Simulation summary

| Crystal | Space group | Functional | γ_surf [J/m²] |
|---|---|---|---|
| ScZr2Sb(210) | P42/mmc, tetragonal | PBEsol | 1.55 |
| LaIr2Si2(105) | I4/mmm, tetragonal | r2SCAN | 1.63 |